Calculated properties

## La7In3 (space group #71)
DFT-r2SCAN results
lightness in the CIE L*a*b* color space: 83
a* value: -1
colour coordinate b*: 3
chroma C*: 3

## TiNbPd14 (space group #123)
DFT-r2SCAN results
lightness in the CIE L*a*b* color space: 85
a* value: 1
colour coordinate b*: 2
chroma C*: 2

## Sc3NiAl5 (space group #189)
DFT-r2SCAN results
lightness in the CIE L*a*b* color space: 79
a* value: -1
colour coordinate b*: 6
chroma C*: 6

## Nb9Ni4Si (space group #140)
DFT-r2SCAN results
lightness in the CIE L*a*b* color space: 83
a* value: 1
colour coordinate b*: 1
chroma C*: 2

## In2Ga5 (space group #12)
DFT-r2SCAN results
lightness in the CIE L*a*b* color space: 93
a* value: 0.00
colour coordinate b*: 0.00
chroma C*: 0.00

## BaMgIrAl2 (space group P4/mmm)
DFT-r2SCAN results
lightness in the CIE L*a*b* color space: 72
a* value: -2
colour coordinate b*: -2
chroma C*: 3

## Y2MgCu2 (space group #127)
DFT-r2SCAN results
lightness in the CIE L*a*b* color space: 78
a* value: 3
colour coordinate b*: 2
chroma C*: 4

## CaScAu2Ga2 (space group #164)
DFT-r2SCAN results
lightness in the CIE L*a*b* color space: 76
a* value: -1
colour coordinate b*: 6
chroma C*: 6

## LaAg4Zn2 (space group I4/mmm)
DFT-r2SCAN results
lightness in the CIE L*a*b* color space: 84
a* value: -1
colour coordinate b*: 8
chroma C*: 8

## Ti3Ni2Rh2 (space group C2/m)
DFT-r2SCAN results
lightness in the CIE L*a*b* color space: 81
a* value: 2
colour coordinate b*: 0.00
chroma C*: 2

## Y2CoIrB2N2 (space group #115)
DFT-r2SCAN results
lightness in the CIE L*a*b* color space: 67
a* value: 4
colour coordinate b*: 3
chroma C*: 4

## VFe2Co (space group P4/mmm)
DFT-r2SCAN results
lightness in the CIE L*a*b* color space: 78
a* value: 0.00
colour coordinate b*: -2
chroma C*: 2